First-principles data

| formula | case | theory | E_surf [J/m2] |
|---|---|---|---|
| chalcopyrite BeGeP2 | (0 0 1)-oriented surface | r2SCAN | 1.2 |